Calculated properties

crystal	system	method	remark	V 2p3/2 XPS chemical shift with respect to V bound to O and 3 Cl in gas-phase VOCl3 [eV]
(101) face of alpha-cristobalite SiO2 carrying 4.9 hydroxyls per square nanometre as single silanols	V atom (in Cl3HOV; bonded to O and 3 Cl, and to O of the surface) of the adsorbed product of the step O-H* + VOCl3 → O-VCl3(OH)*, surface coverage 0.61 nm⁻²	PBEsol ΔSCF on r2SCAN+rVV10 geometries	not checked against measurements; the product may have lower forms; less sure, as electrons probably drifted into a level that the hole pulls down; less sure for a transition metal in a compound	-0.63